Ga4Al3Sb2As5 [R3m]; DFT-r2SCAN; ρ 4.714 g/cc; ⟨d_NN⟩ 2.490 Å; lattice parameter along the a axis 4.110 Å; lattice parameter c 70.64 Å; Sb-site bond length averaged over the 4 nearest neighbours 2.603 Å
ScNbCu₄Ga₂ [No. 123]; MACE-MPA-0 (machine-learned potential) (remark: without LO-TO splitting); highest Γ-point phonon frequency 207 cm^-1
La₂NiCu [No. 225]; vdW-DF2; electronic density of states near the Fermi level (within about 0.2 eV) 1.013 states/eV per atom; average v_F 3.552 10⁵ m/s
MoNi₇ [No. 187]; HSE12s; electronic density of states near the Fermi level (within about 0.2 eV) 0.589 states/eV per atom
SrCoCdGa₂ [No. 123], lattice parameters set to SrCoZnGa₂ values; TM; magnetic moment per atom 0.0 μ_B/atom
RuNiPt₆ [No. 139]; MACE-MPA-0 (machine-learned potential); elastic stiffness coefficient c44 87.91 GPa; VRH Poisson's ratio 0.364; longitudinal sound velocity v_l (polycrystalline) 4.463 km/s; transverse sound velocity v_t of the polycrystalline aggregate 2.064 km/s; Debye temperature derived from elastic moduli 281.0 K
V2NbGa2 [P4/mbm], -2.4% uniaxial strain along [110]; DFT-r2SCAN; atomic volume 15 Å³ per atom
KScIn₂Br₆ [No. 146], under 6 GPa; AM05; calculated minimum direct energy gap 2.323 eV
Li₂O (dilithium oxide) [No. 62], under 8 GPa; DFT-PBEsol (remark: doubtful: two programs disagree under PBEsol); average electron effective mass 0.90 m0
Rb₃ClBr₂ [No. 164]; MACE-MPA-0+D3(BJ) (machine-learned potential); lowest zone-center optical phonon frequency (negative if imaginary) 48.41 cm^-1
Ba₂PdNiSb₂ [No. 187], biaxially strained by +2.4% in the (0001) plane, cell otherwise fixed; v2-sregTM; calculated band gap 0.0 eV
CaSrSTe [R3m]; PET-MAD-S 1.6+D3(BJ) (machine-learned potential); elastic stiffness coefficient c44 39.04 GPa; VRH Poisson's ratio 0.240; longitudinal sound velocity v_l (polycrystalline) 4.609 km/s; transverse sound velocity v_t of the polycrystalline aggregate 2.696 km/s; Debye temperature derived from elastic moduli 288.9 K
Pb₂SnCd₂Te₅ [No. 160]; DFT-r2SCAN; enthalpy of formation -0.4 eV atom⁻¹
Fe₆NiPtN₂ [No. 123], P4/mmm chemical order, 33% hetero-pairs; DFT-r2SCAN; calculated band gap 0.0 eV
orthorhombic barium metatitanate; DFT-HSE06; calculated band gap 3.6 eV [experiment: BaTiO3 (tetragonal, P4mm): band gap 3.3 eV]
Ti₂AsPSe₈ [No. 12], (001) biaxial strain, ε = -3.6%; rev-vdW-DF2; electronic density of states near the Fermi level (within about 0.4 eV) 0.382 states/eV per atom; strain-induced change in total energy 17.33 meV atom⁻¹; avg. in-plane stress (+ = tension) -3.770 GPa